Simulation summary

Task: estimate the PBEsol result for polar o-Hf0.5Zr0.5O2 with 6.25% of the cations replaced by La and 1.56% of the O sites left vacant as compensation (+2% biaxial strain relative to the polar phase's (111) plane, lowest-energy orientation for this phase, one Hf15Zr15La2O63 SQS cell) (remark: not checked against measurements).
Answer: energy difference from the polar Pca2_1 film, E − E_film(Pca2_1) 0.0 meV per formula unit

Task: estimate the r2SCAN result for Mg-doped tetragonal (P42/nmc) ZrO2 with Mg on 3.12% of cation sites and compensating vacancies on 1.56% of O sites (-2% biaxial strain relative to the polar phase's (001) plane, lowest-energy orientation for this phase, one Zr31MgO63 SQS cell) (remark: the same calculation in r2SCAN+rVV10 missed its lab check).
Answer: energy difference from the polar Pca2_1 film, E − E_film(Pca2_1) 13.1 meV per formula unit

Q: What does r2SCAN give for antipolar ZrO2, orthorhombic, SG 61 (Pbca) (in-plane lattice fixed to the polar phase's (001) plane at +2% biaxial strain, most stable orientation of this phase) (remark: not checked against measurements)?
A: The energy difference from the polar Pca2_1 film, E − E_film(Pca2_1) is -12.6 meV per formula unit.

Task: estimate the r2SCAN+rVV10 result for non-polar orthorhombic (Pbcn) HfO2 with Al on 6.25% of the cation sites and compensating vacancies on 1.56% of the O sites (clamped to the polar phase's (111) plane at +2% biaxial strain, in its own lowest orientation, one quasi-random Hf30Al2O63 cell) (remark: not checked against measurements).
Answer: energy difference from the polar Pca2_1 film, E − E_film(Pca2_1) 37.8 meV per formula unit

Q: What does RPA@r2SCAN on r2SCAN+rVV10 geometries give for HfO2 in the orthorhombic Pbcn structure (in-plane lattice fixed to the polar phase's (001) plane at +1% biaxial strain, most stable orientation of this phase) (remark: not checked against measurements)?
A: The energy difference from the polar Pca2_1 film, E − E_film(Pca2_1) is 98.4 meV per formula unit.

Q: What does r2SCAN+rVV10 give for polar o-Hf0.5Zr0.5O2 with 3.12% of the cations replaced by Mg and 1.56% of the O sites left vacant as compensation (+1% biaxial strain relative to the polar phase's (111) plane, lowest-energy orientation for this phase, one Zr16Hf15MgO63 SQS cell) (remark: not checked against measurements)?
A: The energy difference from the polar Pca2_1 film, E − E_film(Pca2_1) is 0.0 meV per formula unit.

Q: What does HSE06 on r2SCAN+rVV10 geometries give for HfO2 + 3.12 at.% Sr (cation basis), orthorhombic Pbca, antipolar, with 1.56% of O sites empty to balance the dopant charge (+1% biaxial strain relative to the polar phase's (001) plane, lowest-energy orientation for this phase, one Hf31SrO63 SQS cell) (remark: not checked against measurements)?
A: The energy difference from the polar Pca2_1 film, E − E_film(Pca2_1) is -15.0 meV per formula unit.

Q: What does r2SCAN give for polar orthorhombic (Pca21) ZrO2 with Ce on 6.25% of the cation sites (clamped to the polar phase's (111) plane at 0% biaxial strain, in its own lowest orientation, one quasi-random Zr30Ce2O64 cell) (remark: not checked against measurements)?
A: The energy difference from the polar Pca2_1 film, E − E_film(Pca2_1) is 0.0 meV per formula unit.

Q: What does r2SCAN give for Hf0.5Zr0.5O2:Ce (Pca2₁, Ce on 6.25% of cation sites) (-2% biaxial strain relative to the polar phase's (111) plane, lowest-energy orientation for this phase, one Hf15Zr15Ce2O64 SQS cell) (remark: not checked against measurements)?
A: The energy difference from the polar Pca2_1 film, E − E_film(Pca2_1) is -0.3 meV per formula unit.

Q: What does PBEsol give for antipolar orthorhombic (Pbca) ZrO2 doped with 6.25 cat.% Ti (+3% biaxial strain relative to the polar phase's (001) plane, lowest-energy orientation for this phase, one Zr30Ti2O64 SQS cell) (remark: not checked against measurements)?
A: The energy difference from the polar Pca2_1 film, E − E_film(Pca2_1) is -4.4 meV per formula unit.

Task: estimate the r2SCAN+rVV10 result for polar o-HfO2 with 3.12% of the cations replaced by Ca and 1.56% of the O sites left vacant as compensation (+1% biaxial strain relative to the polar phase's (001) plane, lowest-energy orientation for this phase, one Hf31CaO63 SQS cell) (remark: not checked against measurements).
Answer: energy difference from the polar Pca2_1 film, E − E_film(Pca2_1) -5.9 meV per formula unit

Q: What does LDA give for HfO2 + 3.12 at.% Ba (cation basis), orthorhombic Pbca, antipolar, with 1.56% of O sites empty to balance the dopant charge (-2% biaxial strain relative to the polar phase's (001) plane, lowest-energy orientation for this phase, one Hf31BaO63 SQS cell) (remark: not checked against measurements)?
A: The energy difference from the polar Pca2_1 film, E − E_film(Pca2_1) is -48.1 meV per formula unit.